DFT results

When the ligand transfer F* + SiCl(CH3)3 → Cl* + SiF(CH3)3, which hands Cl to a top Hf atom (originally bonded to 5 F and 1 O) on amorphous HfO2 surface with an F coverage of 6.7 nm⁻² (A = 1.19 nm² per surface cell) is calculated with r2SCAN+rVV10 (remark: one patch of a glass that a learned potential made; the surface is metastable, as it has a lower form), the QTAIM charge of the reacting Hf atom in the transition state is 2.80 e, the QTAIM charge of the reacting F atom in the transition state is -0.82 e, the QTAIM charge of the reacting Si atom in the transition state is 2.93 e and the QTAIM charge of the reacting Cl atom in the transition state is -0.70 e.